LDA gives PbSnGe$_{2}$Se$_{2}$S$_{2}$ (P1, no. 1) (remark: doubtful: it includes the strain energy of another functional's geometry) a ΔE$_{mix}$ vs. Pm SnGe$_{3}$Se$_{2}$S$_{2}$ and Pm SnPb$_{3}$Se$_{2}$S$_{2}$ of 5.424 meV atom⁻¹.